Q: What does EAM (force field) give for Pt2Al (Pnma) (-2.4% biaxial strain parallel to (010)) (remark: doubtful: it relaxed to a cell whose proportions differ from the given one's by over 8%)?
A: The average volume per atom is 14.8 Å³/atom.

Task: estimate the sX-LDA result for CF5NS2 (P-1) (3 GPa).
Answer: theoretical bandgap energy 4.17 eV

Q: What does LDA give for C8H4N2Se2 (P21/c) (0.5 GPa)?
A: The theoretical bandgap energy is 2.71 eV.

Task: estimate the SOGGA result for MgZnLa2Al2 (Immm).
Answer: theoretical bandgap energy 0.00 eV

Task: estimate the PBEsol result for Ca3CuN2O (P4/mmm) (uniaxial strain ∥ [001]: +1%).
Answer: density of states within about 0.2 eV of the Fermi energy 0.529 states/eV per atom, energy difference ΔE with respect to the unstrained lattice 0.978 meV atom⁻¹ and tension-positive uniaxial stress 2.111 GPa

Task: estimate the r²SCAN+D3(BJ) result for C7H3F2N (P21/m) (remark: doubtful).
Answer: directional harmonic mean hole mass ⟨1/m_h*⟩⁻¹ 3.101 m_e

Q: What does TASK give for Al7Sb5As2 (R3m)?
A: The theoretical E_g^dir is 1.613 eV.

Q: What does r2SCAN give for PbHg3Te4 (I-42m)?
A: The ΔE_f is -0.19 eV per atom.